First-principles data

[PBEsol] WC-type MoC: bulk elastic modulus = 373 GPa
[rVV10] C9H4BrN3S2 (P21/c): computed lowest direct bandgap = 1.593 eV
[PBEsol] N-Nb2O5 (C2/m), +3% biaxial strain in the (100) plane: direction-averaged hole mass mh (harmonic mean) = 8.786 m₀, energy relative to the unstrained structure = 19.64 meV/atom, mean in-plane stress (negative in compression) = 7.413 GPa
[PBEsol] K2In2S3Te (C2): direction-averaged hole mass mh (harmonic mean) = 0.700 m₀
[r2SCAN] UAsSe (I4/mmm) (remark: doubtful): lowest q = 0 optical phonon frequency ν_opt (minus sign if imaginary) = 59.86 cm^-1
[rVV10] zirconium niobium rhenium sulfide (Zr2NbReS8) (Imm2): mean atomic volume = 20.8 Å^3/atom
[PBEsol] InAl4NSb4 (I-4), at 1 GPa: C13 = 57.59 GPa, C33 = 98.03 GPa, C44 = 42.49 GPa, Poisson's ratio (Hill) = 0.305, longitudinal acoustic velocity (polycrystalline average) = 4.774 km/s, S-wave velocity of the polycrystalline material = 2.530 km/s
[PBEsol] Li4In2Al2Se3S5 (P1), +1% equibiaxial strain in (100), other strain components zero: electron effective mass = 0.31 m₀
[GW (G0W0 from r²SCAN)] RbBaCl3 (R-3), on the lattice of RbPbCl3: computed electronic band gap = 8.19 eV
[r2SCAN] MgSiB4 (Cmmm): computed electronic band gap = 0.00 eV
[HSE06] Mo2Co5Ru (Amm2) (remark: doubtful: it includes the strain energy of another functional's geometry): formation energy from the elements = 0.50 eV/atom
[PBEsol+DMFT] yttrium chromium aluminum oxide (YCr2AlO6) (R3), R3 ordering, 100% unlike pairs: largest lasting magnetic moment of any d shell in the paramagnetic regime = 2.915 μB, largest instantaneous d-shell magnetic moment = 3.058 μB